{"compound": "trigonal MnNiPdO6", "space_group": "P312", "method": "PBEsol+SOC", "magnetic moment [μB per atom]": 0.3}
{"compound": "rhombohedral TaNiCo3Cu", "space_group": "R3m", "method": "GGA-PBEsol", "magnetic moment [μB per atom]": 0.5}
{"compound": "hexagonal Hf2Zr3VN6", "space_group": "P-62m", "method": "SCAN", "magnetic moment [μB per atom]": 0.1}
{"compound": "tetragonal AgCuAsO4", "space_group": "I-4", "method": "r2SCAN+D3(BJ)", "magnetic moment [μB per atom]": 0.1}
{"compound": "hexagonal YNi3Zn2", "space_group": "P6/mmm", "system": "on the lattice of YNi3Cu2", "method": "HISS", "magnetic moment [μB per atom]": 0.0}
{"compound": "cubic VPt2Al", "space_group": "Fm-3m", "method": "r²SCAN", "magnetic moment [μB per atom]": 0.6}
{"compound": "trigonal VInAsF6", "space_group": "P3", "system": "on the lattice of VInSbF6", "method": "LDA", "magnetic moment [μB per atom]": 0.3}
{"compound": "monoclinic PtMnTe4", "space_group": "P2/m", "method": "r2SCAN+rVV10+SOC", "remark": "not the ground state", "magnetic moment [μB per atom]": 0.6}